NH2 on the Rh(111) surface at a hexafluoroacetylacetonate precoverage of 1.3 nm⁻², 1.57 nm² cell, hfac: hexafluoroacetylacetonate; RPBE//rev-vdW-DF2 (remark: the same calculation in rev-vdW-DF2 missed its lab check on clean surfaces; the clean surface's cell may differ in width); ΔE_ads relative to the clean surface (positive = weaker adsorption) -0.10 eV
CH3(ad) on an Ir(211) slab preloaded with 1.6 C5H4Et groups per nm², A = 1.82 nm²; RPBE//rev-vdW-DF2 (remark: the same calculation in rev-vdW-DF2 missed its lab check on clean surfaces; the clean surface's cell may differ in width); ΔE_ads relative to the clean surface (positive = weaker adsorption) 0.18 eV
CHOH adsorbed on (10-15)-oriented Ru precovered with ethylbenzene at 1.8 × 10¹⁴ molecules/cm², 1.69 nm² cell, PhEt: ethylbenzene; rev-vdW-DF2 (remark: this method missed its lab check on clean surfaces; the clean surface's cell may differ in width); ΔE_ads relative to the clean surface (positive = weaker adsorption) 0.04 eV
Co(CO)4 on Al/Co-terminated CoAl(110) with 14.3 preadsorbed Al atoms/nm², A = 0.91 nm²; RPBE//rev-vdW-DF2 (remark: the same calculation in rev-vdW-DF2 missed its lab check on clean surfaces; an adsorbed state may be short-lived; it may split as it lands; the clean surface was searched harder than the layer); ΔE_ads relative to the clean surface (positive = weaker adsorption) 0.57 eV
Co(CH3CH(CH2)NC(CH3)NCH(CH3)CH3) adsorbed on Co/Si-terminated CoSi(100) precovered with 15.4 Si per nm², A = 1.56 nm²; r2SCAN+rVV10//rev-vdW-DF2 (remark: the same calculation in rev-vdW-DF2 missed its lab check on clean surfaces; the surface itself rearranges; the layer rearranges into a higher form than its reference, and a lower one may exist; the energy of spin polarization is rev-vdW-DF2's; the layer is metastable; the slab's lower magnetic state isn't used; it binds differently on the clean surface); ΔE_ads relative to the clean surface (positive = weaker adsorption) -0.88 eV
Mo(PhMe) adsorbed on Mo(110) precovered with 9.1 O per nm², A = 1.75 nm²; RPBE//rev-vdW-DF2 (remark: the same calculation in rev-vdW-DF2 missed its lab check on clean surfaces; an adsorbate's ring lies on the surface, and has nearly left its metal; the clean surface was searched harder than the layer; the clean surface's cell may differ in width; it binds differently on the clean surface); ΔE_ads relative to the clean surface (positive = weaker adsorption) 0.13 eV
Ta(CH3)3Cl2 on N(CH3)2-covered, Si-terminated TaSi2(10-12) (N(CH3)2 coverage 3.9 nm⁻²), A = 1.53 nm²; r2SCAN+rVV10//rev-vdW-DF2 (remark: the same calculation in rev-vdW-DF2 missed its lab check on clean surfaces; it binds differently on the clean surface); ΔE_ads relative to the clean surface (positive = weaker adsorption) 0.70 eV
Si3H8 adsorbed on Si-terminated C54-TiSi2(111) precovered with 1.7 C6H6 per nm², 1.82 nm² cell; optB88-vdW//rev-vdW-DF2 (remark: the same calculation in rev-vdW-DF2 missed its lab check on clean surfaces; a pose with a barely broken bond is lower; an adsorbed state may be short-lived; it may split as it lands; the clean surface's cell may differ in width; it binds differently on the clean surface); ΔE_ads relative to the clean surface (positive = weaker adsorption) -0.05 eV
ScI3 on Al/Sc-terminated Al3Sc(111) with 8.6 preadsorbed CH3 per nm², A = 1.16 nm²; RPBE//rev-vdW-DF2 (remark: the same calculation in rev-vdW-DF2 missed its lab check on clean surfaces; it binds differently on the clean surface); ΔE_ads relative to the clean surface (positive = weaker adsorption) 1.73 eV
Cu(dmap)2 adsorbed on Al-terminated θ-CuAl2(001) precovered with 1.1 dmap per nm², 1.83 nm² cell, dmap: 1-dimethylamino-2-propoxide; RPBE//rev-vdW-DF2 (remark: the same calculation in rev-vdW-DF2 missed its lab check on clean surfaces; the surface itself rearranges; a bond is so stretched that an adsorbate may be little more than its pieces; the clean surface was searched harder than the layer; it binds differently on the clean surface); ΔE_ads relative to the clean surface (positive = weaker adsorption) 0.92 eV
SiHI2 adsorbed on Si-terminated tetragonal MoSi2(112) precovered with 3.6 (Cp) per nm², A = 1.65 nm²; RPBE//rev-vdW-DF2 (remark: the same calculation in rev-vdW-DF2 missed its lab check on clean surfaces; the layer rearranges into a higher form than its reference, and a lower one may exist; an adsorbed state may be short-lived; the search may have missed a lower arrangement of the layer; the clean surface's cell may differ in width); ΔE_ads relative to the clean surface (positive = weaker adsorption) 2.01 eV
Al(CH3)2Cl adsorbed on an aluminum-terminated Al3Ta(110) slab precovered with 7.2 bromine atoms per nm², A = 1.4 nm²; RPBE//rev-vdW-DF2 (remark: the same calculation in rev-vdW-DF2 missed its lab check on clean surfaces; the surface itself rearranges; the layer rearranges into a lower form than its reference; may include a further rebuilding of the surface; it binds differently on the clean surface); ΔE_ads relative to the clean surface (positive = weaker adsorption) 0.99 eV